* MgO, point defect P(O), net charge -1 e: DFT (PBEsol) interatomic separation r(P-Mg) for the 6 Mg atoms closest to P 2.25 Å, harmonic phosphorus–magnesium stretch constant for the 6 closest magnesium atoms 10.4 eV/Å²